Computed values

MoV6 (R-3) by r²SCAN -> ρ(300 K) for 8 nm × 8 nm wire (r2SCAN, SOC-corrected where applicable) 38.5 μΩ cm, Drude transport lifetime τ_tr at T = 300 K 4.41 fs, Ziman resistivity ρ_e-ph at T = 77 K (r²SCAN plus SOC correction, if any) 3.91 μΩ cm, r2SCAN plasma frequency 5.89 eV, phonon-limited TCR at 300 K (r2SCAN, including any SOC correction) 0.377 % per K, resistivity along the most resistive direction divided by that along the least resistive (r²SCAN, any spin-orbit correction included) 1.06